{"formula": "Zn_Ta in a-Ta50N32O18", "case": "unweighted average over sites", "xc": "r2SCAN", "remark": "not checked against measurements; a learned potential made the glass; only 2 sites gave a value; sites were chosen for an easy hop of the host's atom", "vacancy binding energy, E_b, with a neighbouring Ta vacancy (positive if attractive) [eV]": 0.04, "ΔE‡ for the hop into a neighboring Ta vacancy [eV]": 0.81, "vacancy-hop activation energy relative to Ta self-diffusion (migration barrier difference minus binding energy) [eV]": -1.14}
{"formula": "Pt_Ta in a-Ta39Al14N47", "case": "unweighted average over sites", "xc": "PBEsol on r2SCAN geometries", "remark": "not checked against measurements; a learned potential made the glass; some hops don't start from their lowest state; some hops differ from the host atom's; sites were chosen for an easy hop of the host's atom", "vacancy binding energy, E_b, with a neighbouring Ta vacancy (positive if attractive) [eV]": -0.43, "vacancy-hop activation energy relative to Ta self-diffusion (migration barrier difference minus binding energy) [eV]": 0.05}
{"formula": "V substituting for Ta in amorphous Ta50C25N25", "case": "unweighted average over sites", "xc": "RPBE on r2SCAN geometries", "remark": "not checked against measurements; a learned potential made the glass; sites were chosen for an easy hop of the host's atom", "vacancy binding energy, E_b, with a neighbouring Ta vacancy (positive if attractive) [eV]": -0.23, "ΔE‡ for the hop into a neighboring Ta vacancy [eV]": 0.85, "vacancy-hop activation energy relative to Ta self-diffusion (migration barrier difference minus binding energy) [eV]": -0.17}
{"formula": "Bi_Ta in a-Ru50Ta50", "case": "unweighted average over sites", "xc": "RPBE on r2SCAN geometries", "remark": "not checked against measurements; a learned potential made the glass; only 2 sites gave a value; sites were chosen for an easy hop of the host's atom", "vacancy binding energy, E_b, with a neighbouring Ta vacancy (positive if attractive) [eV]": 0.39, "ΔE‡ for the hop into a neighboring Ta vacancy [eV]": 0.17}
{"formula": "Nb_Ta in a-TaC", "case": "unweighted average over sites", "xc": "r2SCAN", "remark": "not checked against measurements; a learned potential made the glass; sites were chosen for an easy hop of the host's atom", "vacancy binding energy, E_b, with a neighbouring Ta vacancy (positive if attractive) [eV]": -0.01, "ΔE‡ for the hop into a neighboring Ta vacancy [eV]": 1.31, "vacancy-hop activation energy relative to Ta self-diffusion (migration barrier difference minus binding energy) [eV]": -0.10}